Computed values

tetragonal Rh₂In₂Sn (space group P4/mbm) by optPBE-vdW → electronic DOS in a window of about ±0.2 eV centered on the Fermi energy 0.456 states/eV per atom